DFT results

Crystal; Symmetry; Method; E_f [eV/atom]
K2SrCdSb2; Pmc2_1; DFT-r2SCAN; -0.79
MgAl2ZrO6; P4/mmm; DFT-PBEsol; -2.80